DFT results

VBr2 (space group P-3m1), at 600 K; r2SCAN+U+rVV10; upper cut-off frequency enclosing 50% of the integrated spectral thermal conductivity κ(ω) 61 cm^-1; upper cut-off frequency enclosing 90% of the integrated spectral thermal conductivity κ(ω) 101 cm^-1
KLuP2O7 (space group P21/c), at 300 K; DFT (r2SCAN); upper cut-off frequency enclosing 50% of the integrated spectral thermal conductivity κ(ω) 41 cm^-1; upper cut-off frequency enclosing 90% of the integrated spectral thermal conductivity κ(ω) 334 cm^-1
ordered In₀.₂₅Ga₀.₇₅N (space group Cm, monoclinic), at 300 K; DFT (r2SCAN); upper cut-off frequency enclosing 50% of the integrated spectral thermal conductivity κ(ω) 85 cm^-1; upper cut-off frequency enclosing 90% of the integrated spectral thermal conductivity κ(ω) 193 cm^-1
LaBiO₂Se (space group P2₁/m, monoclinic), at 300 K; DFT (r2SCAN); upper cut-off frequency enclosing 50% of the integrated spectral thermal conductivity κ(ω) 42 cm^-1; upper cut-off frequency enclosing 90% of the integrated spectral thermal conductivity κ(ω) 279 cm^-1
spinel AgIn₅S₈, at 300 K; DFT (r2SCAN); upper cut-off frequency enclosing 50% of the integrated spectral thermal conductivity κ(ω) 29 cm^-1; upper cut-off frequency enclosing 90% of the integrated spectral thermal conductivity κ(ω) 106 cm^-1
Ru₂Ge₃ (space group Pbcn, orthorhombic), at 600 K; DFT (r2SCAN); upper cut-off frequency enclosing 50% of the integrated spectral thermal conductivity κ(ω) 49 cm^-1; upper cut-off frequency enclosing 90% of the integrated spectral thermal conductivity κ(ω) 188 cm^-1
alpha-vanadia, at 600 K; r2SCAN+rVV10; upper cut-off frequency enclosing 50% of the integrated spectral thermal conductivity κ(ω) 99 cm^-1; upper cut-off frequency enclosing 90% of the integrated spectral thermal conductivity κ(ω) 611 cm^-1
monoclinic lanthanum orthovanadate, at 300 K; DFT (r2SCAN); upper cut-off frequency enclosing 50% of the integrated spectral thermal conductivity κ(ω) 55 cm^-1; upper cut-off frequency enclosing 90% of the integrated spectral thermal conductivity κ(ω) 315 cm^-1
chondrodite (Mg₅Si₂O₈F₂), at 600 K; DFT (r2SCAN); upper cut-off frequency enclosing 50% of the integrated spectral thermal conductivity κ(ω) 97 cm^-1; upper cut-off frequency enclosing 90% of the integrated spectral thermal conductivity κ(ω) 239 cm^-1
CsGdZnTe₃ (space group Cmcm, orthorhombic), at 300 K; r2SCAN+rVV10; upper cut-off frequency enclosing 50% of the integrated spectral thermal conductivity κ(ω) 33 cm^-1; upper cut-off frequency enclosing 90% of the integrated spectral thermal conductivity κ(ω) 83 cm^-1
NaHoSe₂ (space group R3̄m, rhombohedral), at 300 K; r2SCAN+rVV10; upper cut-off frequency enclosing 50% of the integrated spectral thermal conductivity κ(ω) 66 cm^-1; upper cut-off frequency enclosing 90% of the integrated spectral thermal conductivity κ(ω) 141 cm^-1
MnScInS₄ (space group Imma, orthorhombic), at 600 K; DFT (r2SCAN); upper cut-off frequency enclosing 50% of the integrated spectral thermal conductivity κ(ω) 37 cm^-1; upper cut-off frequency enclosing 90% of the integrated spectral thermal conductivity κ(ω) 117 cm^-1
TiMnCoSn (space group F4̄3m, cubic), at 300 K; DFT (r2SCAN); upper cut-off frequency enclosing 50% of the integrated spectral thermal conductivity κ(ω) 53 cm^-1; upper cut-off frequency enclosing 90% of the integrated spectral thermal conductivity κ(ω) 146 cm^-1
Sr₂LaCu₂GaO₇ (space group Ima2, orthorhombic), at 600 K; DFT (r2SCAN); upper cut-off frequency enclosing 50% of the integrated spectral thermal conductivity κ(ω) 62 cm^-1; upper cut-off frequency enclosing 90% of the integrated spectral thermal conductivity κ(ω) 429 cm^-1
Na₄Ga₃Ge₃O₁₂I (space group P4̄3n, cubic), at 600 K; DFT (r2SCAN); upper cut-off frequency enclosing 50% of the integrated spectral thermal conductivity κ(ω) 33 cm^-1; upper cut-off frequency enclosing 90% of the integrated spectral thermal conductivity κ(ω) 130 cm^-1
SrUP₂S₈ (space group P4₂/mbc, tetragonal), at 300 K; r2SCAN+rVV10; upper cut-off frequency enclosing 50% of the integrated spectral thermal conductivity κ(ω) 30 cm^-1; upper cut-off frequency enclosing 90% of the integrated spectral thermal conductivity κ(ω) 61 cm^-1